Calculated properties

- amorphous SiO2 with 4.1 OH per nm², reaction O-H* + CoCp(CO)2 → O-Co(CO)2* + CpH (CoCp(CO)2 = dicarbonyl(cyclopentadienyl)cobalt), 1.45 nm² cell: r2SCAN+rVV10 (remark: this method missed its lab check on barriers; a lower path may exist; one patch of a glass that a learned potential made; other bonds change too; the slab has a lower form) activation barrier (from the adsorbed state) 2.10 eV, transition-state energy (relative to the separated reactants) 1.12 eV